r²SCAN+U gives CuCo2O4 (copper cobaltite) [I41/amd, tetragonal] a B0 of 213 GPa.

Boltzmann equation in r²SCAN, with Mg's mass set to 65.4 gives ordered Mg0.5Zn0.5O [Pna21, orthorhombic] (temperature: 300, mass of: Mg, mass: 65.4) a share of κ_lat due to interband phonon tunnelling at 300 K (r2SCAN, Boltzmann equation, mass substitution on one element) of 0.92 %, a r2SCAN BTE 4ph share of heat-carrying phonon scattering at T = 300 K with mass substitution on one element of 8.2 %, a phonon mean free path at 50% cumulative lattice thermal conductivity at 300 K (BTE, r2SCAN, one element's mass changed) of 125.0 nm, a κph,a (300 K, r2SCAN BTE, modified mass for one atomic species) of 41.14 W/mK, a b-direction κph at 300 K from the Peierls–Boltzmann equation at the r²SCAN level, with one element assigned a different atomic mass of 40.03 W/mK and a c-axis lattice thermal conductivity at 300 K from the Boltzmann transport equation in r2SCAN with the atomic mass of one element altered of 44.88 W/mK.